First-principles data

compound	symmetry	functional	valence-band separation Ev1 − Ev2 [eV]
Na3(CO3)Cl	No. 167	r²SCAN	0.06
Ba2CaSe3	No. 70	r2SCAN+rVV10	0.00
SrBON	No. 14	r²SCAN	0.00
SiP4H8	No. 14	r2SCAN+rVV10	0.00
La2GeBr2	No. 164	r2SCAN+rVV10	0.00
CsKGa2H8	No. 148	r²SCAN	0.00
alpha-BaB2O4	-	r²SCAN	0.00
C8H17BrN2	P21	r2SCAN+rVV10	0.00
KAgZnSe2	No. 67	r2SCAN+rVV10	0.72
FrNd(SO4)2	No. 147	r²SCAN	0.00
KPrSeS	No. 160	r2SCAN+rVV10	0.00
CaZn2(AsO4)2·4H2O	No. 7	r²SCAN	0.00